Formula  Symmetry  Case  Theory  Remark  Isotropic hyperfine parameter a for ²⁷Al [MHz]  ²⁷Al anisotropic hyperfine constant b (A∥ = a + 2b) [MHz]
wurtzite AlN  P63mc  Hf on Al's site next to Si on Al's site, charge +1, spin 1/2, about C1 symmetry, nucleus: Al with 4 N at 1.87 to 1.90 Å, 3.03 Å from the atom with the most spin  DFT-HSE06  sensitive to the k-mesh; the isotropic part lacks core polarization  38.1  -0.34
α-Al2O3  R-3c  interstitial Ir, charge +2, spin 1/2, about Ci symmetry, nucleus: Al with 6 O at 1.81 to 1.99 Å, 3.75 Å from the atom with the most spin, mean of 2 alike  r2SCAN on HSE06 geometries  the isotropic part lacks core polarization  9.95  1.33